Computed values

With HSE06 ΔSCF, we obtain for an Al atom (bonded to 2 O at 1.78 to 1.87 Å and 2 N at 1.79 to 1.85 Å; 1.7 Å from the defect's centre; 0.7 Å into the amorphous Al2O3 from the interface at the N face (000-1) of Al0.25Ga0.75N) at an O vacancy (charge 0; 1.1 Å into the amorphous Al2O3 from the interface at the N face (000-1) of Al0.25Ga0.75N) in a stack of Al2O3 on Al0.25Ga0.75N(0001) (remark: atoms' shifts narrowly missed their lab check; one small model of the interface; the glass has partly ordered; atoms move off their sites; the frozen core made Al's shifts 12% off in test molecules; includes this model's interface dipole) a shift in the aluminum 2p core-electron binding energy from its mean inside the pristine Al0.25Ga0.75N of 0.13 eV.